DFT results

- CaCs$_2$I$_6$Sc (P6$_3$/mmc, #194): HSE06 calculated E$_{gap}$ 1.14 eV